DFT results

With r2SCAN+D3(BJ), we obtain for W3S2Se2Te2 [P3m1] (-3% biaxial strain in the (0001) plane) a strain energy of 30.38 meV per atom and a ⟨σ_∥⟩ (tension positive) of -7.814 GPa.